First-principles data

Calculations on the (30-31) surface of La-Co-Ni-Ir compound LaCoNiIr3 (P-6m2) with r²SCAN yield a surface formation energy of 2.12 J/m2.
Calculations on the (001) surface of Mn-Fe-Co compound MnFeCo2 (Pmm2) with r²SCAN yield a surface formation energy of 2.19 J/m2.
Calculations on the (001) surface of HfHO (P-4m2) with r²SCAN yield a surface formation energy of 1.54 J/m2.
Calculations on the (11-22) surface of Mg-Co-Ru compound Mg3Co2Ru (P-3m1) with GGA-PBEsol yield a surface formation energy of 1.00 J/m2.
With r²SCAN, we obtain for the (21-30) surface of titanium manganese silicide Ti3Mn2Si3 (P6_3/mcm) a surface formation energy of 2.34 J/m2.
Calculations on the (11-1) surface of Cs5Ge2TeS6 (C2/m) with r²SCAN yield a surface formation energy of 0.13 J/m2.
With r²SCAN, we obtain for the (111) surface of AlMoSiO5 (Pmc21) (remark: perhaps lowered by a distortion) a surface formation energy of 1.60 J/m2.
With r²SCAN, we obtain for the (010) surface of barium nickel arsenide Ba2NiAs2 (Cmcm) (ISPIN = 1) a surface formation energy of 0.48 J/m2.
Calculations on the (111) surface of Hf2MnIr (Fm-3m) (no spin) with r²SCAN yield a surface formation energy of 2.89 J/m2.
With r²SCAN, we obtain for the (110) surface of Sc-Ti-Ni compound Sc3Ti5Ni8 (Pm-3m) (ISPIN = 1) a surface formation energy of 1.52 J/m2.
Calculations on the (01-12) surface of lithium manganese tin oxide Li2MnSn3O8 (R-3m) with r²SCAN+U yield a surface formation energy of 1.07 J/m2.
With r²SCAN, we obtain for the (101) surface of silver gallium iodide AgGaI4 (I-4) (remark: may be polar) a surface formation energy of 0.13 J/m2.
Calculations on the (111) surface of HgSe (Pnma) with r²SCAN+rVV10 yield a surface formation energy of 0.31 J/m2.
With GGA-PBEsol, we obtain for the (100) surface of calcium nickel rhodium boride Ca2NiRh5B2 (P4/mbm) a surface formation energy of 1.81 J/m2.
With r²SCAN+rVV10, we obtain for the (100) surface of thallium silver mercury telluride TlAgHg2Te4 (I-42m) a surface formation energy of 0.35 J/m2.
Calculations on the (10-10) surface of strontium manganese oxide SrMn3O4 (P6_3mc) with r²SCAN+U yield a surface formation energy of 0.71 J/m2.
With r²SCAN, we obtain for the (130) surface of Ta-Os-Au compound Ta24Os5Au3 (C222) a surface formation energy of 3.09 J/m2.
Calculations on the (103) surface of PbZr2O2 (I4/mmm) with GGA-PBEsol yield a surface formation energy of 1.00 J/m2.
With r²SCAN, we obtain for the (015) surface of TaMn2B4 (Immm) a surface formation energy of 2.70 J/m2.
Calculations on the (01-12) surface of actinium silver sulfide AcAgS2 (R-3m) with r²SCAN+rVV10 yield a surface formation energy of 0.45 J/m2.
Calculations on the (01-18) surface of GdBrCl (R3m) with r²SCAN+rVV10 (remark: may be polar) yield a surface formation energy of 0.48 J/m2.
Calculations on the (111) surface of calcium dicarbide (P4_2/mnm) with r²SCAN yield a surface formation energy of 0.27 J/m2.
Calculations on the (111) surface of rhodium ruthenium oxide Rh2RuO6 (P4_2/mnm) with r²SCAN yield a surface formation energy of 1.76 J/m2.
Calculations on the (001) surface of Sr2Ca2MnTiGe2O12 (P1) with r²SCAN (remark: may be polar) yield a surface formation energy of 1.29 J/m2.